Relaxed structures from a DFT study of F on S's site next to Se on S's site in MoS2 (P63/mmc); 2H polytype, at the measured lattice

They can include metastable forms, forms that only their symmetry keeps from distorting, and reference structures, such as a clean host or a free molecule. Many lattices were held, and may come from another functional. Learned potentials proposed many of the starting structures, and made any amorphous part.

A supercell with the defect (1 F, 40 Mo, 78 S and 1 Se atoms, charge +1), relaxed in r2SCAN:
120
Lattice="12.676 0 0 1.5845 -2.7444 -12.324 1.5845 13.7222 0" pbc="T T T"
Se 6.299 -1.822 -10.954
S 9.521 -1.825 -10.805
S 12.709 -1.821 -10.788
S 4.729 0.9 -10.794
S 7.929 0.933 -10.813
S 11.092 0.923 -10.807
S 14.269 0.887 -10.788
S 3.163 3.641 -10.791
S 6.334 3.662 -10.804
S 9.508 3.673 -10.804
S 12.677 3.664 -10.8
S 4.747 6.396 -10.801
S 7.92 6.41 -10.798
S 11.093 6.416 -10.794
S 14.26 6.407 -10.796
S 3.185 9.175 -10.787
S 6.307 9.16 -10.79
S 9.499 9.152 -10.79
S 12.691 9.164 -10.787
F 3.153 -1.824 -10.471
Mo 7.934 -0.897 -9.264
Mo 11.098 -0.906 -9.251
Mo 6.334 1.829 -9.257
Mo 9.508 1.841 -9.252
Mo 12.676 1.83 -9.251
Mo 1.586 -0.914 -9.214
Mo 4.725 -0.904 -9.227
Mo 3.163 1.809 -9.228
Mo 4.75 4.566 -9.244
Mo 7.919 4.578 -9.247
Mo 11.092 4.581 -9.244
Mo 14.259 4.573 -9.241
Mo 3.17 7.322 -9.247
Mo 6.328 7.318 -9.247
Mo 9.503 7.324 -9.239
Mo 12.68 7.328 -9.238
Mo 4.75 10.071 -9.219
Mo 7.897 10.061 -9.239
Mo 11.092 10.076 -9.242
Mo 14.281 10.081 -9.227
S 1.562 0.903 -7.675
S 4.77 0.903 -7.681
S 7.924 0.924 -7.7
S 11.087 0.925 -7.695
S 3.166 3.653 -7.684
S 6.337 3.654 -7.693
S 9.505 3.667 -7.692
S 12.673 3.66 -7.69
S 4.749 6.397 -7.69
S 7.915 6.406 -7.689
S 11.092 6.411 -7.686
S 14.264 6.407 -7.687
S 3.192 9.144 -7.677
S 6.311 9.142 -7.68
S 9.5 9.16 -7.687
S 12.679 9.162 -7.684
S 4.75 11.895 -7.668
S 7.915 11.923 -7.717
S 11.09 11.909 -7.695
S 14.262 11.922 -7.675
S 1.584 -0.919 -4.637
S 4.755 -0.918 -4.635
S 7.924 -0.917 -4.635
S 11.091 -0.917 -4.634
S 3.17 1.828 -4.64
S 6.339 1.828 -4.636
S 9.508 1.828 -4.636
S 12.673 1.829 -4.638
S 1.583 4.574 -4.637
S 4.755 4.574 -4.637
S 7.924 4.573 -4.636
S 11.091 4.573 -4.635
S 3.169 7.317 -4.634
S 6.338 7.317 -4.634
S 9.508 7.317 -4.635
S 12.676 7.317 -4.634
S 4.753 10.06 -4.633
S 7.923 10.061 -4.636
S 11.092 10.061 -4.634
S 14.261 10.061 -4.634
Mo 1.583 0.913 -3.088
Mo 4.753 0.914 -3.082
Mo 7.924 0.913 -3.082
Mo 11.092 0.914 -3.08
Mo 3.169 3.659 -3.085
Mo 6.338 3.659 -3.082
Mo 9.507 3.658 -3.081
Mo 12.676 3.657 -3.081
Mo 1.584 6.402 -3.08
Mo 4.753 6.403 -3.08
Mo 7.923 6.403 -3.08
Mo 11.092 6.402 -3.08
Mo 3.169 9.147 -3.079
Mo 6.338 9.147 -3.08
Mo 9.507 9.147 -3.08
Mo 12.676 9.147 -3.079
Mo 4.752 11.891 -3.081
Mo 7.924 11.89 -3.081
Mo 11.092 11.891 -3.079
Mo 14.261 11.892 -3.08
S 3.162 1.829 -1.534
S 6.34 1.83 -1.531
S 9.508 1.828 -1.526
S 12.68 1.826 -1.528
S 1.585 4.571 -1.527
S 4.752 4.572 -1.528
S 7.923 4.573 -1.527
S 11.093 4.572 -1.526
S 3.169 7.317 -1.525
S 6.338 7.317 -1.526
S 9.508 7.317 -1.526
S 12.676 7.317 -1.525
S 1.585 10.063 -1.525
S 4.753 10.063 -1.525
S 7.923 10.062 -1.526
S 11.092 10.062 -1.525
S 3.169 12.811 -1.527
S 6.337 12.804 -1.53
S 9.508 12.806 -1.526
S 12.677 12.807 -1.525
